Within r²SCAN on HSE06 geometries, Cu on Si's site in diamond cubic Si (space group Fd-3m) (charge 0, spin 1/2, about Cs symmetry, nucleus: Si with 3 Si at 2.34 to 2.37 Å and 1 Cu at 2.37 Å, with the most spin, mean of 2 alike) (remark: not the lowest state that a search found; not HSE06's ground state; may be spin-contaminated; sensitive to the k-mesh) is found to have a net spin within the atom's Voronoi cell of 0.172 electrons. V_Si-F_i in 4H-SiC (4H polytype, charge -1, spin 1, on the hexagonal site of Si, about Cs symmetry, nucleus: F with 1 C at 1.43 Å, part of the defect, 2.41 Å from the atom with the most spin) was studied in HSE06 hybrid DFT, where its net spin within the atom's Voronoi cell equals 0.078 electrons, its site-projected net spin of s character (PAW sphere) equals -0.001 electrons and its PAW-sphere p spin population of the atom equals 0.068 electrons. Fe on Si's site in α-quartz SiO2 (space group P3221) (charge 0, spin 2, about C2 symmetry, nucleus: Si with 4 O at 1.60 to 1.62 Å, 3.2 Å from the atom with the most spin, mean of 2 alike) was studied in PBEsol on HSE06 geometries, where its net spin within the atom's Voronoi cell equals 0.018 electrons. A Fe_Hf center in monoclinic HfO2 (charge -2, spin 2, about C1 symmetry, nucleus: Hf with 7 O at 1.96 to 2.29 Å, 3.85 Å from the atom with the most spin) was studied in r²SCAN on HSE06 geometries, where its net spin within the atom's Voronoi cell equals 0.004 electrons.